Simulation summary

Crystal & Space group & Case & Method & Remark & Result \\
\hline
trigonal Y$_2$SSeH$_2$ & P$\bar{3}$m1 & - & GGA-PBEsol & - & frequency of the lowest Γ-point optical mode (negative values denote imaginary frequencies) 129.8 cm⁻¹ \\
triclinic Y$_2$CuS$_2$Te$_2$O$_{14}$ & P$\bar{1}$ & - & GGA-PBEsol & doubtful & directionally averaged hole effective mass (harmonic mean) 4.062 m_0 \\
PdNiIn3 & P-3m1 & (11-20) surface, 8.9 Å film & rMS-RPBEl & - & D(E) averaged from about 0.2 eV below to about 0.2 eV above E$_F$ 0.414 states/eV per atom \\
monoclinic Rb$_2$CN$_2$ & C2/m & neutral native rubidium interstitial (Rb$_{i}$), periodic cell with 35 atoms & revTPSS & - & total magnetization of the cell 1 μ_B; maximum local spin moment 0.031 μ_B \\
Mg2Cd2HgS5 & Cm & (010) surface, 4.1 Å film & HSE & - & γ$_{surf}$ 0.4 J m⁻² \\
TaNbMoP3 & Amm2 & (010) surface, 9.8 Å film & r²SCAN & - & mean nearest-neighbor separation 2.480 angstrom; film thickness (nucleus to nucleus) 8.727 angstrom; min. internuclear distance 2.389 angstrom \\
rhombohedral Cu$_2$Ti$_3$CrS$_8$ & R$\bar{3}$m & substitutional nitrogen on the sulfur site (N$_{S}$) (next to 1 Cu and 3 Ti), 1 in every 16 substituted & GGA-PBEsol & not the ground state; doubtful & spin polarization P close to the Fermi level -14.25 %; total magnetization of the cell 5.161 μ_B \\
tetragonal FrAlGe & P4/nmm & substitutional arsenic on the germanium site (As$_{Ge}$), 1 in every 8 substituted & GGA-PBEsol & - & substitutional energy -0.7 eV \\
orthorhombic Mg$_6$Zn$_2$SeS$_5$Te$_2$ & Fmm2 & - & GGA-PBEsol & - & m$_e$* 0.21 m_0 \\
(11$\bar{2}$0)-oriented trigonal Rh$_3$NiGa$_2$ surface & P$\bar{3}$m1 & 8.4 Å thick film & r²SCAN+rVV10 & doubtful: it includes the strain energy of another functional's geometry & γ$_{surf}$ 2.2 J m⁻² \\
rhombohedral Sr$_3$SbO$_6$ & R$\bar{3}$ & substitutional tantalum on the strontium site (Ta$_{Sr}$) (site 1 of 2), 1 in every 12 substituted & AM05 & - & D(E) averaged from about 0.4 eV below to about 0.4 eV above E$_F$ 0.450 states/eV per atom \\
monoclinic Ca$_5$MgS$_6$ & C2/m & - & GGA-PBEsol & - & V/N 22 Å³ per atom \\